DFT results

Sc5Mn2C7 (Cmmm) by r²SCAN -> shear modulus μ 93.2 GPa, Young's modulus (Y) 226 GPa, lateral contraction ratio ν 0.21, mass per unit volume 4.22 g/cm3, hydrostatic bulk modulus 129 GPa, universal elastic anisotropy index 0.88
Sc2ZrSnC (P4/mmm) by r²SCAN -> 3d-projected electron count per Sc site in the occupied bands 1.9, occupied Sc 3d band centre relative to E_F -2.44 eV, 4d-projected electron count per Zr site in the occupied bands 3.1, occupied Zr 4d band centre relative to E_F -2.59 eV, 5s-projected electron count per Sn site in the occupied bands 1.4, occupied Sn 5s band centre relative to E_F -8.33 eV
Ca3Au8Sn3 (C2/m) by r²SCAN -> N(E_F) with SOC 0.37 per eV per atom
Li2Ba4Cd3As6 (Cmcm) by r2SCAN + spin-orbit coupling -> spin-orbit splitting energy Δ_0 of the valence band 0.12 eV, valence-band spin splitting 0.00 meV, spin-splitting parameter α of the valence band 0.00 eV Å, spin-orbit-induced spin splitting in the conduction band 0.00 meV, k-linear conduction-band spin-splitting coefficient 0.00 eV Å